According to LDA, ordered Cd0.5Zn0.5S0.5Se0.5 (space group R3m) has a ΔE_f of -0.68 eV atom⁻¹.
According to rVV10, CuSb2GaTe5 (space group P3m1) has a ΔE_f of -0.08 eV atom⁻¹.
According to SevenNet-l3i5 (machine-learned potential), Cd4SnS3Te2 (space group I4mm) (remark: doubtful: it relaxed to a cell whose proportions differ from the given one's by over 8%) has a ΔE_f of -0.40 eV atom⁻¹.
At the LAK level, WNbSi2 (space group Pmc2_1) (remark: doubtful: it includes the strain energy of another functional's geometry) shows a ΔE_f of -0.18 eV atom⁻¹.
At the LDA level, In2PBr (space group P-6m2) (remark: doubtful: it includes the strain energy of another functional's geometry) shows a ΔE_f of -0.15 eV atom⁻¹.
At the revPBE level, LaCuZr2O6 (space group P4/mmm) (remark: doubtful: it includes the strain energy of another functional's geometry) shows a ΔE_f of -2.63 eV atom⁻¹.
According to rSCAN, Li2SnWSe6 (space group R3) (remark: doubtful: it includes the strain energy of another functional's geometry) has a ΔE_f of -0.60 eV atom⁻¹.
According to GGA-PBE, ordered Sc0.6In0.2Ga0.2N (space group R3m) has a ΔE_f of -1.04 eV atom⁻¹.
At the GGA-PBEsol level, ScCuCdAl (space group F-43m) shows a ΔE_f of -0.22 eV atom⁻¹.
According to GGA-PBEsol, Sc2GaAlO6 (space group Cm) has a ΔE_f of -2.97 eV atom⁻¹.
At the r²SCAN level, ordered GaTe0.5S0.5 (space group R-3m) (remark: doubtful: it includes the strain energy of another functional's geometry) shows a ΔE_f of -0.26 eV atom⁻¹.
According to PBE+D3(BJ), MgZnO2 (space group Cm) (Cm order with 44% unlike pairs) (remark: doubtful: it includes the strain energy of another functional's geometry) has a ΔE_f of -2.07 eV atom⁻¹.
According to SevenNet-l3i5 (machine-learned potential), SiPb (space group Pm-3m) has a ΔE_f of 0.61 eV atom⁻¹.
At the GGA-PBEsol level, Sc7YN8 (space group C2/m) (remark: doubtful: it includes the strain energy of another functional's geometry) shows a ΔE_f of -2.32 eV atom⁻¹.
At the PET-OMat-S (machine-learned potential) level, ordered Sn0.75Si0.25 (space group P3m1) shows a ΔE_f of 0.12 eV atom⁻¹.
According to LDA, ordered Ge1.5Si0.5C (space group P6_3/mmc) (remark: doubtful: it includes the strain energy of another functional's geometry) has a ΔE_f of 0.87 eV atom⁻¹.